Calculations on a Ga atom (neighbours O at 1.82, 1.82, 1.85 and 1.90 Å; nearest metal Zn at 3.25 Å; 3.27 Å from the defect) at interstitial H (charge +1; as a hydroxyl; nearest metals Ga at 2.5 Å, Ga at 2.7 Å, In at 2.8 Å, Ga at 3.3 Å and Ga at 3.9 Å) in amorphous InGaZnO4 with a low mass density of 4.75 g cm⁻³ with r2SCAN (remark: not checked against measurements; a learned potential made the glass; includes a lasting rearrangement of the glass; without the cell's charged background, about 0.2 eV higher per unit of positive charge; with the core hole its sign may differ) yield an initial-state gallium 1s core-electron binding energy minus its mean value in the film without defects of -0.38 eV and a defect-induced initial-state shift in the Ga 1s binding energy of the same atom of -0.21 eV.
With r2SCAN, we obtain for a Ga atom (bonded to 4 O; 3.34 Å from the defect) at an O vacancy holding one H (charge +1; as H on metal; the missing O was bonded to 3 In; nearest metals In at 2.1 Å, In at 2.1 Å, In at 2.6 Å, In at 3.3 Å and Zn at 3.5 Å) in amorphous In-Ga-Zn oxide (In:Ga:Zn = 2:1:2) (remark: not checked against measurements; a learned potential made the glass; without the cell's charged background, about 0.2 eV higher per unit of positive charge; with the core hole its sign may differ) an initial-state gallium 1s core-electron binding energy minus its mean value in the film without defects of 0.18 eV and a defect-induced initial-state shift in the Ga 1s binding energy of the same atom of 0.06 eV.
With r2SCAN, we obtain for a Ga atom (bonded to 5 O; 3.88 Å from the defect) at interstitial H (charge -1; as a hydroxyl; nearest metals Ga at 2.3 Å, In at 2.6 Å, Ga at 2.7 Å, In at 3.0 Å and Ga at 3.5 Å) in amorphous indium-gallium oxide (2:1 In:Ga) (remark: not checked against measurements; a learned potential made the glass; it may ionize in a larger cell; metals trap two of the electrons, and in HSE06 such forms are almost never as stable as charge +1; includes a lasting rearrangement of the glass; without the cell's charged background, about 0.2 eV higher per unit of positive charge; with the core hole its sign may differ) an initial-state gallium 1s core-electron binding energy minus its mean value in the film without defects of 0.15 eV and a defect-induced initial-state shift in the Ga 1s binding energy of the same atom of -0.04 eV.
With r2SCAN, we obtain for a Ga atom (bonded to 5 O; to 4 O without the defect; 3.81 Å from the defect) at an O vacancy holding one H (charge -1; as H on metal; the missing O was bonded to 3 Ga; nearest metals Ga at 1.7 Å, Ga at 1.9 Å, Ga at 2.3 Å, Ga at 3.4 Å and Ga at 3.6 Å) in am-Ga2O3 (remark: not checked against measurements; a learned potential made the glass; metals trap two of the electrons, and in HSE06 such forms are almost never as stable as charge +1; without the cell's charged background, about 0.2 eV higher per unit of positive charge; with the core hole its sign may differ) an initial-state gallium 1s core-electron binding energy minus its mean value in the film without defects of 0.25 eV and a defect-induced initial-state shift in the Ga 1s binding energy of the same atom of 0.01 eV.
With r2SCAN, we obtain for a Ga atom (bonded to 4 O; 3.14 Å from the defect) at an O vacancy (charge +2; the missing O was bonded to 2 Ga and 1 Zn; nearest metals Zn at 2.7 Å, Ga at 2.7 Å, Ga at 3.1 Å, Zn at 3.7 Å and Ga at 3.8 Å) in amorphous gallium-zinc oxide (1:1 Ga:Zn) (remark: not checked against measurements; a learned potential made the glass; without the cell's charged background, about 0.2 eV higher per unit of positive charge; with the core hole its sign may differ) an initial-state gallium 1s core-electron binding energy minus its mean value in the film without defects of 0.30 eV and a defect-induced initial-state shift in the Ga 1s binding energy of the same atom of 0.11 eV.
Calculations on a Ga atom (bonded to 5 O; 2.70 Å from the defect) at interstitial H (charge -1; as a hydroxyl; nearest metals Zn at 2.3 Å, Zn at 2.4 Å, Ga at 2.7 Å, Zn at 2.7 Å and Ga at 2.7 Å) in amorphous In-Ga-Zn oxide (In:Ga:Zn = 2:2:1) with r2SCAN (remark: not checked against measurements; a learned potential made the glass; the structure isn't a minimum in HSE06; metals trap two of the electrons, and in HSE06 such forms are almost never as stable as charge +1; without the cell's charged background, about 0.2 eV higher per unit of positive charge; with the core hole its sign may differ) yield an initial-state gallium 1s core-electron binding energy minus its mean value in the film without defects of -0.03 eV and a defect-induced initial-state shift in the Ga 1s binding energy of the same atom of 0.07 eV.
With r2SCAN, we obtain for a Ga atom (bonded to 4 O; 3.64 Å from the defect) at interstitial H (charge -1; as a hydroxyl; nearest metals Ga at 2.5 Å, Zn at 2.5 Å, Ga at 2.6 Å, In at 3.0 Å and Zn at 3.4 Å) in In-Ga-Zn oxide (amorphous, 1:3:2 metal atomic ratio) (remark: not checked against measurements; a learned potential made the glass; metals trap two of the electrons, and in HSE06 such forms are almost never as stable as charge +1; without the cell's charged background, about 0.2 eV higher per unit of positive charge; with the core hole its sign may differ) an initial-state gallium 1s core-electron binding energy minus its mean value in the film without defects of -0.12 eV and a defect-induced initial-state shift in the Ga 1s binding energy of the same atom of -0.18 eV.
Calculations on a Ga atom (bonded to 4 O; 3.25 Å from the defect) at interstitial H (charge -1; as a hydroxyl; nearest metals Ga at 2.5 Å, Ga at 2.5 Å, Zn at 2.9 Å, Ga at 3.0 Å and Ga at 3.2 Å) in amorphous gallium-zinc oxide (2:1 Ga:Zn) with r2SCAN (remark: not checked against measurements; a learned potential made the glass; metals trap two of the electrons, and in HSE06 such forms are almost never as stable as charge +1; includes a lasting rearrangement of the glass; without the cell's charged background, about 0.2 eV higher per unit of positive charge; with the core hole its sign may differ) yield an initial-state gallium 1s core-electron binding energy minus its mean value in the film without defects of -0.36 eV and a defect-induced initial-state shift in the Ga 1s binding energy of the same atom of -0.02 eV.
Calculations on a Ga atom (bonded to 4 O; 3.43 Å from the defect) at an O vacancy holding two H (charge 0; as two H on metals; the missing O was bonded to 3 Ga; nearest metals Ga at 1.6 Å, Ga at 2.0 Å, Ga at 2.1 Å, Ga at 3.5 Å and Ga at 3.5 Å) in amorphous Ga-Zn oxide (Ga:Zn = 5:1) with r2SCAN (remark: not checked against measurements; a learned potential made the glass; with the core hole its sign may differ) yield an initial-state gallium 1s core-electron binding energy minus its mean value in the film without defects of -0.35 eV and a defect-induced initial-state shift in the Ga 1s binding energy of the same atom of 0.08 eV.
Calculations on a Ga atom (neighbours O at 1.80, 1.83 and 1.85 Å; H at 1.66 Å; nearest metal Zn at 3.09 Å; 1.66 Å from the defect) at an O vacancy holding two H (charge 0; as two H on metals; the missing O was bonded to 1 In, 1 Ga and 2 Zn; nearest metals Ga at 1.8 Å, Zn at 1.8 Å, Zn at 2.5 Å, In at 2.9 Å and Zn at 3.5 Å) in In-Ga-Zn oxide (amorphous, 1:3:6 metal atomic ratio) with r2SCAN (remark: not checked against measurements; a learned potential made the glass; includes a lasting rearrangement of the glass; with the core hole its sign may differ) yield an initial-state gallium 1s core-electron binding energy minus its mean value in the film without defects of 0.28 eV and a defect-induced initial-state shift in the Ga 1s binding energy of the same atom of 0.29 eV.
With r2SCAN, we obtain for a Ga atom (with a share of the trapped electrons; neighbours O at 1.83, 1.90 and 1.91 Å; nearest metal Ga at 2.46 Å; 1.74 Å from the defect) at an O vacancy holding one H (charge -1; as H on metal; the missing O was bonded to 2 Ga and 1 Zn; nearest metals Ga at 1.6 Å, Ga at 1.7 Å, Zn at 2.1 Å, Zn at 2.6 Å and Zn at 3.5 Å) in amorphous Ga-Zn oxide (Ga:Zn = 1:2) (remark: not checked against measurements; a learned potential made the glass; metals trap two of the electrons, and in HSE06 such forms are almost never as stable as charge +1; without the cell's charged background, about 0.2 eV higher per unit of positive charge; with the core hole its sign may differ) an initial-state gallium 1s core-electron binding energy minus its mean value in the film without defects of -0.17 eV and a defect-induced initial-state shift in the Ga 1s binding energy of the same atom of 0.06 eV.
Calculations on a Ga atom (bonded to 5 O; to 4 O without the defect; 3.73 Å from the defect) at an O vacancy holding one H (charge -1; as H on metal; the missing O was bonded to 3 Ga; nearest metals Ga at 1.5 Å, Ga at 1.6 Å, Ga at 2.1 Å, Ga at 2.7 Å and Ga at 3.4 Å) in amorphous In-Ga-Zn oxide (In:Ga:Zn = 1:4:1) with r2SCAN (remark: not checked against measurements; a learned potential made the glass; metals trap two of the electrons, and in HSE06 such forms are almost never as stable as charge +1; without the cell's charged background, about 0.2 eV higher per unit of positive charge; with the core hole its sign may differ) yield an initial-state gallium 1s core-electron binding energy minus its mean value in the film without defects of -0.05 eV and a defect-induced initial-state shift in the Ga 1s binding energy of the same atom of -0.07 eV.
Calculations on a Ga atom (bonded to 4 O; 1.95 Å from the defect) at an O vacancy (charge +2; the missing O was bonded to 1 In and 2 Ga; nearest metals Ga at 2.0 Å, In at 2.4 Å, Ga at 2.6 Å, Zn at 2.6 Å and In at 3.2 Å) in In-Ga-Zn oxide (amorphous, 1:2:1 metal atomic ratio) with r2SCAN (remark: not checked against measurements; a learned potential made the glass; includes a lasting rearrangement of the glass; without the cell's charged background, about 0.2 eV higher per unit of positive charge; with the core hole its sign may differ) yield an initial-state gallium 1s core-electron binding energy minus its mean value in the film without defects of 0.09 eV and a defect-induced initial-state shift in the Ga 1s binding energy of the same atom of 0.09 eV.
With r2SCAN, we obtain for a Ga atom (neighbours O at 1.84, 1.85, 1.88 and 1.92 Å; nearest metal Ga at 2.94 Å; 2.39 Å from the defect) at an O vacancy (charge +2; the missing O was bonded to 1 In and 3 Ga; nearest metals In at 2.0 Å, Ga at 2.2 Å, Ga at 2.4 Å, Ga at 2.8 Å and Ga at 3.3 Å) in amorphous indium-gallium oxide (1:5 In:Ga) (remark: not checked against measurements; a learned potential made the glass; includes a lasting rearrangement of the glass; without the cell's charged background, about 0.2 eV higher per unit of positive charge; with the core hole its sign may differ) an initial-state gallium 1s core-electron binding energy minus its mean value in the film without defects of 0.73 eV and a defect-induced initial-state shift in the Ga 1s binding energy of the same atom of 0.59 eV.